r2SCAN+D3(BJ) run on Al2SeSBrCl (space group Pm), 2/2 SL finished: E_onset (α = 10 μm⁻¹) = 4.958 eV, reflectance at 589 nm = 12.80 %, refractive index at 589 nm = 2.114, extinction coefficient at 589 nm = 0.000, refractive index at 193 nm = 2.670, extinction coefficient at 193 nm = 1.461